amorphous InGaZnO4, In atom (bonded to 6 O; 3.99 Å from the defect) at an O vacancy holding two H (charge 0; as two H on metals; the missing O was bonded to 3 In and 1 Zn; nearest metals In at 1.8 Å, Zn at 2.0 Å, In at 2.2 Å, In at 2.6 Å and Ga at 3.5 Å) by r²SCAN (remark: such values missed their lab check, which had only other elements; a learned potential made the glass; includes a lasting rearrangement of the glass) → ¹¹⁵In nuclear quadrupole coupling constant (C_Q) -290 MHz, asymmetry ηQ of the quadrupole coupling tensor 0.89